Benchmark for TaSe2 (R-3m)

Density. Calculations give 8.071 g/cm³ with rVV10, 8.369 g/cm³ with r2SCAN+D3(BJ), 8.732 g/cm³ with PBE+D3(BJ), 7.89 g/cm³ with optB86b-vdW, 8.42 g/cm³ with rev-vdW-DF2 and 8.33 g/cm³ with r2SCAN+rVV10. Measurements give 8.593 g/cm³ (CdCl2 type, powder, X-ray density).

Lattice constant c. Calculations give 19.43 Å with rVV10, 19.22 Å with r2SCAN+D3(BJ) and 18.95 Å with PBE+D3(BJ). Measurements give 19.101 Å (CdCl2 type, X-ray powder diffraction).

Lattice constant a. Calculations give 3.481 Å with r2SCAN+D3(BJ), 3.431 Å with PBE+D3(BJ) and 3.525 Å with rVV10. Experiment gives 3.446 Å (CdCl2 type, X-ray powder diffraction) and 3.428 Å (3R, phase reported at Ta excess x 0.03-0.25).